Ta2V3Ni (R-3m) by OFR2 => DOS near E$_{F}$ (about ±0.4 eV) 1.135 states/eV per atom
Sc$_{4}$NiCu$_{3}$ (P4/mmm, tetragonal), neutral Ni$_{Cu}$ defect (site 2 of 2), vs. pure elements, 32 atoms/cell by DFT-HSE06 (remark: doubtful: it includes the strain energy of another functional's geometry) => energy of formation -0.48 eV
Sn$_{4}$Se$_{3}$SC$_{4}$N$_{4}$F$_{4}$ (Pm, monoclinic) by r2SCAN+rVV10 => nearest-neighbor distance averaged over S atoms 1.611 angstrom, nearest-neighbor distance averaged over Se atoms 1.775 angstrom
Hf$_{3}$NbS$_{8}$ (P-3m1, trigonal), As$_{S}$ defect (site 3 of 4), substitution level 1/24 by r2SCAN+D3(BJ) => substitution energy 3.20 eV
Ti$_{4}$AuAsN$_{2}$ (P-6m2, hexagonal), P$_{As}$ defect, substitution level 1/4 by DFT-r2SCAN => substitution energy -0.54 eV
Hg$_{3}$S$_{2}$Se (Cc, monoclinic), (010) slab, 6.3 Å thick layer by DFT-HSE06 => ionization potential 5.98 eV
PdNiF$_{6}$ (R-3, rhombohedral) by DFT-PBEsol => cell volume per atom 11.7 Å^3/atom
ScHfRhZn (F-43m, cubic), Fe$_{Rh}$ defect, substitution level 1/8 by DFT-HSE06 (remark: doubtful: it includes the strain energy of another functional's geometry) => substitution energy 2.81 eV
LaPd$_{4}$Ag$_{2}$ (I4/mmm, tetragonal), neutral V$_{La}$ defect, 28-atom supercell by DFT-PBEsol (remark: doubtful: the average over energy may be far from the value at the Fermi level itself, and can even change the other way) => DOS near E$_{F}$ (about ±0.4 eV) 0.517 states/eV per atom
Cu$_{8}$Se (I4/mmm, tetragonal), (100) slab, 7.8 Å thick layer by DFT-HSE06 (remark: doubtful) => DOS near E$_{F}$ (about ±0.2 eV) 0.197 states/eV per atom
CsRbIn2O2 (Cm), neutral H interstitial, 36-atom cell by DFT-r2SCAN => cell spin magnetic moment 1 μB, maximum site-projected spin moment 0.104 μB
Ga$_{3}$AlNP$_{3}$ (P3m1, trigonal), In$_{Ga}$ defect (next to 1 N), substitution level 1/12 by DFT-HSE06 => calculated largest energy gap near the Fermi level 0.259 eV, calculated energy of the lowest unoccupied state relative to the highest occupied state 0.259 eV
NiFe$_{2}$Se$_{4}$ (C2/m, monoclinic), (001) slab, 10.4 Å thick layer by DFT-r2SCAN (remark: doubtful) => specific surface energy 0.80 J/m^2
Mg$_{3}$Y$_{3}$AuAgCu (P3, trigonal) by DFT (LDA) => DOS near E$_{F}$ (about ±0.4 eV) 0.813 states/eV per atom
CaAuBi$_{2}$ (I4/mmm, tetragonal), (100) slab, 9.4 Å thick layer by DFT-PBEsol => DOS near E$_{F}$ (about ±0.2 eV) 0.508 states/eV per atom
Ir$_{14}$PtAl$_{3}$ (Pm, monoclinic), far configuration by DFT-r2SCAN => DOS near E$_{F}$ (about ±0.4 eV) 0.815 states/eV per atom, defect pairing energy (negative when pairing is favourable) 0.122 eV
TiRh2Al3 (P4/mmm), (110) surface, 6.2 Å film by r2SCAN+SOC => DOS near E$_{F}$ (about ±0.2 eV) 0.778 states/eV per atom
Co$_{3}$Si (P6$_{3}$/mmc, hexagonal), Ag$_{Si}$ defect, substitution level 1/6 by DFT-PBEsol (remark: doubtful: the cells may be in different spin or electronic states, so their differences needn't come from the stated change) => DOS near E$_{F}$ (about ±0.4 eV) 1.307 states/eV per atom
SiP$_{2}$O$_{7}$ (P2$_{1}$/c, monoclinic), In$_{Si}$ defect, substitution level 1/4 by BLYP (remark: doubtful: it includes the strain energy of another functional's geometry) => substitution energy 4.85 eV
Ti4AuC2As (P-6m2), Li substituting for Au, 1 in 4 by DFT-PBEsol => substitution energy 0.94 eV
Sc$_{4}$GeTe$_{3}$ (Cmmm, orthorhombic), As$_{Ge}$ defect, substitution level 1/4 by DFT-HSE06 => DOS near E$_{F}$ (about ±0.4 eV) 0.396 states/eV per atom
MgPt$_{7}$ (Fm-3m, cubic), Ag$_{Pt}$ defect (next to 12 Pt), substitution level 1/28 by OFR2 (remark: doubtful: it includes the strain energy of another functional's geometry) => substitution energy 0.52 eV
Au$_{2}$AgInSb (P3m1, trigonal), (11-20) slab, 8.6 Å thick layer by DFT-r2SCAN (remark: doubtful) => work function 4.48 eV
Zr$_{2}$PdAl$_{3}$ (R-3m, rhombohedral), vanadium-for-Zr substitution, substitution level 1/8 by DFT-r2SCAN => a-axis lattice constant 5.336 angstrom, unit-cell edge length c 12.49 angstrom, average distance from the dopant site to its 16 nearest neighbors 3.097 angstrom, change in cell volume per atom -1.312 %